tetragonal Ti-Al compound TiAl in P4/mmm, no. 123, interstitial F (F_i) diffusion, in the fastest direction, along [001] by RPBE + harmonic transition-state theory on rescaled r2SCAN geometries and vibrations (remark: not checked against measurements; run without spin, though r2SCAN would give the crystal moments) -> log10 of the diffusion coefficient in m²/s at 100 °C -13.2, log10 of the diffusion coefficient in m²/s at 400 °C -10.0, log10 of the diffusion coefficient in m²/s at 800 °C -8.5, diffusion E_a (local Arrhenius slope, 400 °C) 0.53 eV, log₁₀[D₀/(m² s⁻¹)] at 400 °C -6.0
pristine anatase TiO2(101), etch step *TiCl3 + HCl(g) → *TiCl3-Cl + H (on 1 O) (HCl splitting its H-Cl bond; once the site has reacted with 3 HCl), 1.16 nm² cell by r2SCAN+rVV10 (remark: not checked against measurements) -> initial-state adsorption energy E_ads (negative values indicate binding) -0.70 eV
(101)-oriented α-cristobalite SiO2 with surface concentrations of 2.4 × 10¹⁴ OSi(CH3)3/cm² and 2.4 × 10¹⁴ OH/cm², F atom (bonded to B; one of 3 alike) of intact adsorbed BF3, coverage 0.61 per nm² by r2SCAN ΔSCF on r2SCAN+rVV10 geometries (remark: not checked against measurements; one of several forms of this termination) -> F 1s BE shift (reference: F attached to B in BF3 vapor) -3.21 eV, initial-state contribution to the F 1s core-level shift relative to F bonded to B in gas-phase BF3 -1.84 eV, screening contribution to the F 1s binding energy shift with respect to F bound to B in gaseous BF3 -1.37 eV
the reaction Ru(CH2CHCHCH2)(PhEt)(g) + 14/5 N2H4(g) → Ru(s) + 4/5 PhEt(g) + 28/5 HCN(g) + 34/5 H2(g), PhEt: ethylbenzene by ωB97M-V with measured sublimation enthalpies (remark: this method missed its lab check) -> reaction enthalpy at 298 K 3.35 eV
Ga(NMe2)3 adsorbed on bare Cu(111), coverage 0.67 per nm², intact by r2SCAN+rVV10 (remark: this method missed its lab check; counts from the monomer, though the vapour can be largely dimers) -> energy of adsorption, negative when adsorption is favorable -2.27 eV
gaseous WClBr3, name: tribromochlorotungsten by r2SCAN-D4//ωB97X-D3(BJ) (remark: the singlet is spin-contaminated, so the true gap is probably about twice this) -> singlet–triplet electronic energy gap (E_S − E_T) 0.37 eV
amorphous InGaZnO4 of low density (5.24 g/cm³), In atom (neighbours O at 2.06, 2.10, 2.18, 2.50 and 2.52 Å; H at 1.79 Å; nearest metal Zn at 3.16 Å; 1.79 Å from the defect) at interstitial H (charge -1; as H on metal; nearest metals In at 1.8 Å, In at 1.9 Å, Zn at 2.6 Å, Ga at 2.8 Å and In at 3.4 Å) by r²SCAN (remark: not checked against measurements; a learned potential made the glass; usually not the lowest form at this charge; includes a lasting rearrangement of the glass; without the cell's charged background, about 0.2 eV higher per unit of positive charge; with the core hole its sign may differ) -> initial-state chemical shift of the In 1s binding energy from its mean in the defect-free film 0.20 eV, initial-state ΔBE(In 1s) vs. the same atom without the defect 0.19 eV
adsorbed SiF3N(CH3)2 on the Si-terminated (011) surface of MnP-type RhSi (axis convention b < a < c) by RPBE//rev-vdW-DF2 (remark: the same calculation in rev-vdW-DF2 missed its lab check) -> E_ad (negative = bound) 0.19 eV, ΔE_f (references: CH4(g), NH3(g), SiH4(g), HF(g), H2(g)) -1.46 eV
SiBr3N(CH3)2 adspecies on the Si termination of Mo5Si3(110) by RPBE//rev-vdW-DF2 (remark: the same calculation in rev-vdW-DF2 missed its lab check) -> E_ad (negative = bound) 0.36 eV, ΔE_f (references: CH4(g), NH3(g), SiH4(g), HBr(g), H2(g)) 0.29 eV
dissociation of adsorbed HCO into CO* and H* on Al-terminated θ-CuAl2(001) by r2SCAN+rVV10//rev-vdW-DF2 (remark: the same calculation in rev-vdW-DF2 missed its lab check) -> transition-state energy relative to the adsorbed reactant 1.75 eV
NiCl2 + NH3 → NiH(NH2)Cl2 (gas phase, oxidative addition) by r2SCAN-D4 on a saddle from the learned potential OrbMol-v2 (remark: not checked against measurements; DFT didn't confirm this saddle) -> transition-state electronic energy relative to the separated reactants (triplet path) 169.7 kJ/mol
t-HfO2 (112) slab in vacuum (P42/nmc, 8 cation layers), indexed on a 3.6 × 3.6 × 5.2 Å cell, at +3% biaxial strain, bare by LDA on r2SCAN+rVV10 geometries (remark: not checked against measurements; the film left that phase as it relaxed, and what it became depends on the search) -> surface excess energy per unit area, averaged over both sides and referenced to the equally strained crystal 1.773 J/m2, total energy referenced to the zero-strain bulk monoclinic phase (space group P21/c) 720.9 meV per cation, absolute difference in E_vac between the top and bottom surfaces 0.00 eV
SiO2 on the {0001} faces of 4H-SiC (structural model 2), C dangling bond (backed by three Si) (charge -1; 0.8 Å into the 4H-SiC from the interface at the C face (000-1) of 4H-SiC; nearest its centre are C at 0.0 Å, Si at 1.8 Å and Si at 1.8 Å) in a stack by PBEsol on HSE06 geometries (remark: atoms' shifts narrowly missed their lab check; one small model of the interface) -> defect-induced initial-state C 1s core-level shift for one atom 0.0 Å from the defect center -1.63 eV, mean initial-state Si 2p core-level shift (CLS) in binding energy due to the defect for 3 atoms at 1.8 Å from its centre -0.83 eV, mean initial-state C 1s core-level shift (CLS) in binding energy due to the defect for 3 atoms at 3.0 Å from its centre -0.60 eV, defect-induced initial-state Si 2p core-level shift for one atom 3.0 Å from the defect center -0.46 eV, mean initial-state C 1s core-level shift (CLS) in binding energy due to the defect for 6 atoms at 3.1 Å from its centre -0.53 eV, mean initial-state O 1s core-level shift (CLS) in binding energy due to the defect for 2 atoms at 3.2 Å from its centre -0.67 eV
gas-phase reaction W(NEtMe)6 → W(NHMe)(NEtMe)5 + C2H4 by r2SCAN-D4//PBE0-D3(BJ) (remark: not checked against measurements) -> enthalpy of activation, ΔH‡, at T = 298 K for one step 261.8 kJ mol⁻¹
atomistic model 3 of SiO2 on the (001) surface of silicon, Si dangling bond (backed by three Si, a model of the Pb1 centre) (charge 0; spin moment 1 μB; 1.1 Å into the Si from the interface; nearest its centre are Si at 0.0 Å, Si at 2.3 Å and Si at 2.3 Å) in a stack by PBEsol on HSE06 geometries (remark: atoms' shifts narrowly missed their lab check; one small model of the interface) -> defect-induced initial-state Si 2p core-level shift for one atom 0.0 Å from the defect center 0.23 eV, mean initial-state Si 2p core-level shift (CLS) in binding energy due to the defect for 3 atoms at 2.3 Å from its centre 0.05 eV, defect-induced initial-state O 1s core-level shift for one atom 3.2 Å from the defect center -0.03 eV, mean initial-state O 1s core-level shift (CLS) in binding energy due to the defect for 2 atoms at 3.3 Å from its centre 0.03 eV, defect-induced initial-state O 1s core-level shift for one atom 3.4 Å from the defect center 0.01 eV, defect-induced initial-state Si 2p core-level shift for one atom 3.5 Å from the defect center 0.05 eV
bare W(110), reaction FC6H4NH2 → C6H5FN* + H* (by N-H scission), 1.13 nm² cell by RPBE//r2SCAN+rVV10 (remark: not checked against measurements) -> ΔE_r for forming the adsorbed products from the non-interacting reactants -1.37 eV
a-In–Ga–Zn–O with cation ratio In:Ga:Zn = 5:1:3, Ga atom (bonded to 5 O; 2.55 Å from the defect) at an O vacancy (charge +2; the missing O was bonded to 1 Ga and 2 Zn; nearest metals Zn at 2.4 Å, Ga at 2.5 Å, Zn at 2.7 Å, Zn at 3.0 Å and Zn at 3.4 Å) by r²SCAN (remark: such values missed their lab check; a learned potential made the glass; includes a lasting rearrangement of the glass) -> nuclear quadrupole coupling constant C_Q of ⁷¹Ga 11.5 MHz, electric field gradient asymmetry parameter 0.58
monoclinic indium aluminum nitride InAl7N8 in Cm, no. 8, Mg_In center, an ordered alloy by DD-RSH-CAM (remark: this method missed its lab check on levels) -> spectral width of the emission at T = 300 K (e⁻ capture, initial q = 0) 0.64 eV
gaseous SnI2, name: tin diiodide by binary-encounter-Bethe (BEB) theory on Hartree-Fock orbitals with an ωB97M-V threshold (remark: not checked against measurements) -> ⟨σ_ion v⟩ for Maxwellian electrons at kT_e = 2 eV 1e-15 m³/s, ⟨σ_ion v⟩ for Maxwellian electrons at kT_e = 3 eV 6.8e-15 m³/s, ⟨σ_ion v⟩ for Maxwellian electrons at kT_e = 5 eV 3.6e-14 m³/s, ⟨σ_ion v⟩ for Maxwellian electrons at kT_e = 10 eV 1.5e-13 m³/s
amorphous SiOCN with 11 at.% H (Si40O40N18C10H14 model), reaction Si-O + NH3 → Si-NH2 + H-O of one molecule with one Si-O bond, at one 1.64 Å bond picked as typical, with the attacked Si bonded to 4 O, and the leaving O to 2 Si at an angle of 114° to the bond by r2SCAN+rVV10 (remark: this method missed its lab check on reaction energies; the glass is a bond-switching model) -> reaction energy relative to the gas-phase molecule and the pristine glass (negative = exothermic) 1.56 eV
a-In–Ga–Zn–O with cation ratio In:Ga:Zn = 3:1:2, In atom (bonded to 6 O; to 5 O without the defect; 2.81 Å from the defect) at interstitial H (charge +1; as a hydroxyl; nearest metals Zn at 2.5 Å, Ga at 2.5 Å, In at 2.6 Å, In at 2.8 Å and In at 2.9 Å) by r²SCAN (remark: such values missed their lab check, which had only other elements; a learned potential made the glass) -> ¹¹⁵In nuclear quadrupole coupling constant (C_Q) -107 MHz, electric field gradient asymmetry parameter 0.57
hexagonal Zr-Rh-Sn compound ZrRhSn in P-62c, no. 190, r2SCAN structure by GGA-PBEsol -> average Fermi velocity 2.60 ×10⁵ m/s
polar orthorhombic (Pca21) ZrO2 with Be on 3.12% of the cation sites and compensating vacancies on 1.56% of the O sites, (111) film at +2% biaxial strain, one quasi-random Zr31BeO63 cell, single domain, axis 1 the long one and 3 along the polarization as counted from fluorite by r2SCAN+rVV10 (remark: not checked against measurements) -> C11 276 GPa, C22 352 GPa, C33 353 GPa, C23 107 GPa, C13 78 GPa, C12 98 GPa
aqueous [NiCl3(H2O)3], octahedral, doublet by ωB97M-V/SMD//B3LYP-D4 with no outer waters (remark: spin-contaminated) -> IAO net charge q(Ni) 1.33 e, average IAO charge per Cl ligand -0.55 e, average net charge per water ligand from IAO population analysis 0.10 e, IAO partial charge of the most positively charged hydrogen atom 0.439 e, spin population on Ni 1.21